Simulation summary

* clean (100) surface of silicon with buckled dimers in a p(2×2) arrangement, one impact of a neutral 75 eV Ar atom, at normal incidence, aiming point 0.1 Å from the highest Si atom, line of incidence 0.10 Å from surface Si and 1.82 Å from Si at a depth of 1.4 Å, substrate at 0 K, depths relative to the highest substrate atom, positive into the substrate: r2SCAN molecular dynamics (remark: one trajectory, not a mean) E_kin of the slab at 375 fs 7.47 eV, E_kin of the slab at 417 fs 7.76 eV
* clean Pt(111), one impact of a neutral 6.8 eV Xe atom, 30° off normal, 0 K slab, initial line of flight 1.75 and 1.50 Å from two Pt atoms of the top layer, depth z positive into the slab from the outermost host atom: r2SCAN molecular dynamics (remark: one trajectory, not a mean) E_kin of the slab at 1.3 fs 0.00 eV, E_kin of the slab at 24 fs 0.00 eV, E_kin of the slab at 44.4 fs 0.00 eV, E_kin of the slab at 64.9 fs 0.00 eV, E_kin of the slab at 86.4 fs 0.09 eV, E_kin of the slab at 96.3 fs 0.37 eV